Simulation summary

PaBa2Rb3S6 (C2/m); r2SCAN+rVV10; E above hull 0.0 meV per atom; cohesive energy per atom 4.68 eV atom⁻¹; ρ 4.15 g/cm³; E_form (SOC) -1.997 eV atom⁻¹
BiRuSc2 (P4/mmm); r2SCAN; interband ε_2 at 3 eV 17; interband ε_2 at 5 eV 8.5